With PBEsol, we obtain for the (100) surface of Fe2Pt2Ni3 (space group C2/m) (12.2 Å film) a magnetic moment of 1.21 μ_B/atom.
Calculations on the (10-10) surface of GdPdSb (space group P63mc) (3.9 Å film) with PBEsol yield a magnetic moment of 2.37 μ_B/atom.